{"formula": "Tl2PbIn2Br6", "sg": "C2/m", "xc": "r²SCAN+rVV10", "average volume per atom [Å³/atom]": 37}